r²SCAN+rVV10 predicts that Tb7MnI12 in R-3 has a Tb 5d orbital occupancy per atom of 2.1, a Mn 3d orbital occupancy per atom of 5.5, a band center ε_3d − E<sub>VBM</sub> of occupied Mn states of -2.45 eV, an I 5p orbital occupancy per atom of 5.3 and a band center ε_5p − E<sub>VBM</sub> of occupied I states of -4.26 eV.
r²SCAN+rVV10 predicts that AuSO4 in P-1 has a pressure coefficient of the band gap dE_g/dP of -136 meV/GPa, a calculated derivative of the band gap with respect to ln V of 2.97 eV, a calculated dE_g^dir/d ln V of 2.93 eV and a bulk modulus B of 21.8 GPa.
r²SCAN+U predicts that Ca2Cu3O5 in Immm has a largest on-site spin moment (sphere-integrated) of 0.62 Bohr magnetons.
r2SCAN gives ZrHf<sub>2</sub>Sr<sub>3</sub>As<sub>6</sub> in No. 12 a Hf 5d orbital occupancy per atom of 2.7, a Zr 4d orbital occupancy per atom of 2.7, an As 4s orbital occupancy per atom of 1.6, a centre of gravity of the occupied As 4s states with respect to the Fermi energy of -10.51 eV, an As 4p orbital occupancy per atom of 4.3 and a centre of gravity of the occupied As 4p states with respect to the Fermi energy of -2.44 eV.